First-principles data

formula & symmetry & method & result & expt. \\
\hline
TiP & P63/mmc & LDA & mass density 4.352 g/cc; average nearest-neighbor distance 2.470 Å; length of lattice vector a 3.425 Å; lattice parameter c 5.924 Å; average distance from the Ti site to its 6 nearest neighbors 2.470 Å & TiP (phase not stated): density = 4.08 g/cm³ (hexagonal) \\
Hf2Ti2N3 & R3m & PBEsol & mass density 9.994 g/cc; average nearest-neighbor distance 2.150 Å; length of lattice vector a 3.080 Å; lattice parameter c 30.01 Å; mean radius of the first coordination shell around the titanium site 2.124 Å & - \\
CaMg14Zr & P-6m2 & PBEsol & mass density 2.098 g/cc; average nearest-neighbor distance 3.126 Å; length of lattice vector a 6.491 Å; lattice parameter c 10.23 Å; average distance from the Zr site to its 12 nearest neighbors 3.170 Å & - \\
AuBiSe$_4$ & P2/m & PBEsol & mass density 7.928 g/cc; average nearest-neighbor distance 2.555 Å; length of lattice vector a 5.408 Å; cell length b 3.923 Å; lattice parameter c 7.129 Å; β (conventional cell) 91.50 deg & - \\
ClH$_2$Li$_2$P & Pm & PBE+D3(BJ) & mass density 1.699 g/cc; average nearest-neighbor distance 1.916 Å; length of lattice vector a 3.678 Å; cell length b 3.426 Å; lattice parameter c 6.385 Å; β (conventional cell) 91.18 deg & - \\
AlCoCuW & Pmm2 & r2SCAN & mass density 10.93 g/cc; average nearest-neighbor distance 2.463 Å; length of lattice vector a 2.797 Å; cell length b 2.799 Å; lattice parameter c 6.466 Å; average distance from the W site to its 12 nearest neighbors 2.731 Å & - \\
AgIn$_2$Sn$_2$ & I4/mmm & PBEsol & mass density 7.973 g/cc; average nearest-neighbor distance 3.115 Å; length of lattice vector a 3.243 Å; lattice parameter c 22.78 Å; average distance from the Ag site to its 12 nearest neighbors 3.100 Å & - \\
Ge$_3$HfO$_8$ & P-42m & PBEsol & mass density 7.312 g/cc; average nearest-neighbor distance 1.837 Å; length of lattice vector a 4.701 Å; lattice parameter c 5.389 Å; mean radius of the first coordination shell around the germanium site 2.022 Å & - \\
CrNZr$_2$ & P6$_3$/mmc & PBEsol & mass density 6.812 g/cc; average nearest-neighbor distance 2.403 Å; length of lattice vector a 3.158 Å; lattice parameter c 14.02 Å; average distance from the Cr site to its 12 nearest neighbors 2.997 Å & - \\
C$_2$GeSn$_3$ & P3m1 & rev-vdW-DF2 & mass density 6.228 g/cc; average nearest-neighbor distance 2.278 Å; length of lattice vector a 3.795 Å; lattice parameter c 19.36 Å; mean radius of the first coordination shell around the tin site 2.269 Å & - \\
Cd$_4$S$_2$SeTe & P1 & r2SCAN & mass density 5.238 g/cc; average nearest-neighbor distance 2.597 Å; length of lattice vector a 7.476 Å; cell length b 7.483 Å; lattice parameter c 8.652 Å & - \\
Cl$_4$K$_2$Pt & P4/mmm & PBEsol & mass density 3.489 g/cc; average nearest-neighbor distance 2.554 Å; length of lattice vector a 6.933 Å; lattice parameter c 4.109 Å; average distance from the K site to its 8 nearest neighbors 3.202 Å & density = 3.38 g/cm³ (tetragonal, 298 K), a = 6.99, c = 4.13 Å (Cl4K2Pt type) \\